Calculated properties

We ran MACE-MPA-0 (machine-learned potential) on LiAgTe [Cmme] and found that its V/N is 28 A^3/atom. When TiVSi [P4/nmm] (-2% uniaxial strain along [100]) is calculated with HSEsol, the calculated electronic band gap is 0.0 eV. We ran DFT (r2SCAN) on Be2SnZn2S5 [Imm2] and found that its V/N is 19 A^3/atom. When MoNb4N5 [P-6m2] is calculated with DFT (LDA), the enthalpy of formation is -1.4 eV/atom. We ran DFT (PBEsol) on RbFeF6 [R-3m] (remark: without LO-TO splitting) and found that its ω_max(Γ) is 667 cm^-1. When TaNb5N3 [Cm] is calculated with vdW-DF3-opt2, the DOS within ~0.2 eV of EF is 0.390 states/eV per atom. When Sn5Si2C [P3m1] (at 8 GPa) is calculated with r²SCAN+SOC, the V/N is 24 A^3/atom. When Ti3Pd2 [I4/mmm] is calculated with revTPSS, the enthalpy of formation is -0.4 eV/atom.